## SrMg2AuGa (100) surface [I4mm], t_film = 4.4 Å
DFT-r2SCAN results
E_surf: 0.85 J m-2

## boron monoselenide, C on the B site in a sheet, 1/32 substitution
DFT-r2SCAN results
remark: doubtful: the moment doesn't fit the electron count, so bands are partly filled on this k-mesh
total magnetization of the cell: 0.500 μ_B
max. atomic spin moment ms: 0.095 μ_B

## tungsten(IV) telluride [P-6m2]
DFT-HSE06 results
remark: doubtful
average electron effective mass: 0.41 m₀

## Y3GaSe4S2 [P1]
MACE-MPA-0 (machine-learned potential) results
shear modulus (VRH average): 23.64 GPa
polycrystalline Young's modulus (Hill): 61.59 GPa
maximum phonon frequency at Γ (simulation cell): 307.6 cm^-1
energy of mixing ΔE_mix (reference states: Y3GaS6 and Y3GaSe6, both in space group Cmc21): 3.121 meV atom⁻¹
ν_VRH: 0.303
longitudinal wave velocity of the polycrystalline aggregate: 4.221 km s⁻¹

## LaTi2Ga4 (100) surface [I4/mmm], t_film = 6.8 Å
DFT-HSE06 results
vacuum work function: 4.35 eV

## Ca3Mg2Cu2P4 [P-3m1], neutral Cu vacancy, 33-atom cell
DFT-r2SCAN results
mean outward relaxation of the nearest neighbours around the defect: 0.118 angstrom
max. displacement of host atoms: 0.118 angstrom

## HfAuCu4 [F-43m]
DFT-PBEsol results
average volume per atom: 13.4 Å^3/atom

## Ni2MoGe3 [Pmc21]
DFT-PBEsol results
ΔEf: -0.32 eV atom⁻¹

## Ta3Al2 (100) surface [P4/mbm], t_film = 6.9 Å
MGGAC results
vacuum work function: 4.43 eV

## Zr2CuZn6 (10-10) surface [P-3m1], t_film = 9.3 Å
DFT-r2SCAN results
density of states within about 0.2 eV of the Fermi energy: 0.581 states/eV per atom

## Y2ScRh3 [P4/mmm]
PET-MAD-S 1.6 (machine-learned potential) results
C44: 41.92 GPa
ν_VRH: 0.340
longitudinal wave velocity of the polycrystalline aggregate: 4.570 km s⁻¹
polycrystalline transverse sound velocity: 2.252 km s⁻¹
ΘD (elastic): 283.4 K

## MgAu5Al [P4/mmm], neutral Au vacancy (11-fold site), 28 atoms per supercell, pure elements as reference
PET-OMat-S (machine-learned potential) results
ΔEf: 0.89 eV